Simulation summary

B2GP-PLYP-D3(BJ)//ωB97X-D3(BJ) gives gas-phase InCl2(NH3) fragmentation yielding InCl2 and NH3 (remark: not checked against measurements) a bond dissociation energy at 0 K of 0.87 eV.
PBE0-D3(BJ)//ωB97X-D3(BJ) gives the gas-phase dissociation SiMe3(CH2Ph) → SiMe3 + CH2Ph (remark: not checked against measurements) a bond dissociation energy at 0 K of 3.28 eV.
PBE0-D3(BJ)//ωB97X-D3(BJ) predicts that the gas-phase dissociation InEt → In + C2H5 (remark: not checked against measurements) has a bond dissociation energy at 0 K of 1.85 eV.
B2GP-PLYP-D3(BJ)//ωB97X-D3(BJ) gives the gas-phase dissociation In(NMe2) → In + NMe2 (remark: not checked against measurements) a bond dissociation energy at 0 K of 2.56 eV.
PBE0-D3(BJ)//ωB97X-D3(BJ) gives the gas-phase dissociation BMe2(OSiMe3) → BMe(OSiMe3) + CH3 (remark: not checked against measurements) a bond dissociation energy at 0 K of 4.19 eV.
B2GP-PLYP-D3(BJ)//ωB97X-D3(BJ) predicts that gas-phase SnF(OH) fragmentation yielding SnF and OH (remark: not checked against measurements) has a bond dissociation energy at 0 K of 4.12 eV.
PBE0-D3(BJ)//ωB97X-D3(BJ) predicts that the gas-phase dissociation Mg(NEtMe)(OH) → Mg(NEtMe) + OH (remark: not checked against measurements) has a bond dissociation energy at 0 K of 4.45 eV.
r²SCAN-D4//ωB97X-D3(BJ) predicts that the gas-phase dissociation AlCl2(OSiMe3) → AlCl(OSiMe3) + Cl (remark: not checked against measurements) has a bond dissociation energy at 0 K of 4.95 eV.
ωB97M-V//ωB97X-D3(BJ) predicts that the reaction ZnHBr(g) → ZnBr(g) + H(g) (remark: not checked against measurements) has a bond dissociation energy at 0 K of 3.36 eV.
r²SCAN-D4//ωB97X-D3(BJ) predicts that the gas-phase dissociation WOCl4(NHMe2) → WCl4(NHMe2) + O (remark: not checked against measurements) has a bond dissociation energy at 0 K of 6.07 eV.
ωB97M-V//ωB97X-D3(BJ) predicts that the reaction CrO2F(g) → CrO2(g) + F(g) (remark: not checked against measurements; the double hybrid and the other functionals disagree) has a bond dissociation energy at 0 K of 4.78 eV.
PBE0-D3(BJ)//ωB97X-D3(BJ) gives the gas-phase dissociation CH2FCHF → CH2FCH + F (parent molecule: 1,2-difluoroethyl radical) (remark: not checked against measurements; a ground state's spin is unsure) a bond dissociation energy at 0 K of 5.17 eV.
r²SCAN-D4//ωB97X-D3(BJ) predicts that the reaction Nb(SiH3)Cl4(g) → Nb(SiH3)Cl3(g) + Cl(g) (remark: not checked against measurements) has a bond dissociation energy at 0 K of 3.49 eV.
r²SCAN-D4//ωB97X-D3(BJ) predicts that the unimolecular gas-phase decomposition of Rh(SiH3) to Rh + SiH3 (remark: not checked against measurements; a ground state's spin is unsure; an atom's spin-orbit lowering may be too small) has a bond dissociation energy at 0 K of 2.86 eV.
r²SCAN-D4//ωB97X-D3(BJ) predicts that the reaction WO2F2(g) → WOF2(g) + O(g) (remark: not checked against measurements) has a bond dissociation energy at 0 K of 7.44 eV.
B2GP-PLYP-D3(BJ)//ωB97X-D3(BJ) predicts that the gas-phase dissociation Ta(NtBu)F3 → TaF3 + NtBu (remark: not checked against measurements) has a bond dissociation energy at 0 K of 6.15 eV.